{"compound": "Pd₅Pt₅Cu₂", "space_group": "#12", "method": "DFT-r2SCAN", "plasma frequency [eV]": 4.58, "root-mean-square Fermi velocity [×10⁵ m/s]": 3.13, "interconnect figure of merit ρλ [×10⁻¹⁶ Ω m²]": 9.15, "smallest principal plasma frequency [eV]": 4.01, "highest plasma frequency ωp in any direction [eV]": 4.94, "ρ × λ (best axis) [×10⁻¹⁶ Ω m²]": 7.85}
{"compound": "SrBAsO₅", "space_group": "#152", "method": "DFT-r2SCAN", "principal component of the electric field gradient at the strontium site [×10²¹ V/m²]": -8.71, "EFG asymmetry (Sr)": 0.06, "magnitude of the Sr quadrupole coupling constant [MHz]": 64.2, "highest nuclear quadrupole resonance frequency of strontium [MHz]": 10.7, "principal component of the electric field gradient at the boron site [×10²¹ V/m²]": 0.81, "EFG asymmetry (B)": 1}
{"compound": "MgAuAl₄Ge₂", "space_group": "#166", "method": "DFT-r2SCAN", "bare Drude plasma energy [eV]": 3.85, "smallest eigenvalue of the unscreened plasma frequency tensor [eV]": 3.23, "lowest bulk plasmon energy [eV]": 15.84, "solar absorptance of an opaque sample [%]": 53, "daylight transmission at 10 nm thickness [%]": 24, "hyperbolic window width [eV]": 0.00}
{"compound": "Ho₂Ni₂Sn", "space_group": "#127", "method": "DFT-r2SCAN", "g(EF) [per eV per atom]": 0.54}
{"compound": "C10H18CdO9", "space_group": "C2/c", "method": "r2SCAN+rVV10", "electron effective mass along b [m₀]": 1.6, "electron effective mass me* along the a direction [m₀]": 2.1, "electron effective mass perpendicular to the ab plane [m₀]": 14}
{"compound": "Li₂PbCdF₈", "space_group": "#65", "method": "r2SCAN shifted to the HSE06 gap", "na(589 nm)": 1.52, "refractive index nb at 589 nm": 1.59, "RI at 589 nm (along c)": 1.57}
{"compound": "MgPt₅Si", "space_group": "#123", "method": "DFT-r2SCAN", "average interband contribution to Im(ε) in the 800–2500 nm range": 34}
{"compound": "Ca₂Ir₃GaGe₄", "space_group": "#115", "method": "DFT-r2SCAN", "mean Ca Bader volume [Å³]": 13.3, "mean Ir Bader volume [Å³]": 24.5, "mean Ga Bader volume [Å³]": 15.8, "mean Ge Bader volume [Å³]": 16.8}